TASK run on N replacing O, with added F, close to the interface of the a-SiO2/a-InGaZnO4 heterostructure, model no. 2, at a depth of 6.4 Å in amorphous InGaZnO4 from interface 1 (remark: one site in one model; a metastable level in HSE06; the glass itself may hold the carrier; its depth differs with its charge; the same calculation in HSE06 missed its lab check) finished: transition level above valence band of amorphous InGaZnO4 (-1/-2) = 0.04 eV